Within DFT-r2SCAN, helium at an interstitial site (He_i) in Sc6Hf4C8Bi in R-3m, No. 166 is found to have a binding energy for single-He insertion of -0.79 eV, an effective volume of one added helium atom of 0.0 Å3 and a ΔM_tot of the cell on adding one He atom of 0.85 μB.
Cu2ZnSiTe2S2 in C2, No. 5 was studied in r²SCANh, where its volume equals 21.9 Å³ per atom.
Within DFT-r2SCAN, OsSbO4 in C2/c, No. 15 is found to have a ρ of 8.22 g/cm³, an energy above the convex hull of competing phases of 28 meV atom⁻¹ and an atomisation energy per atom of 4.92 eV atom⁻¹.
Within r²SCAN+U, Ba3FeMo2O12 in C2/c is found to have a ΔEf of -2.33 eV atom⁻¹.